At the rev-vdW-DF2 level, SiH2I2 adsorbed on Si-terminated CoSi2(111) precovered with 4.0 (Cp) per nm² (lateral cell area: 1.49 nm²) shows a longest I-Si bond length within the adsorbate of 2.47 Å and a longest Si-H bond length within the adsorbate of 1.49 Å.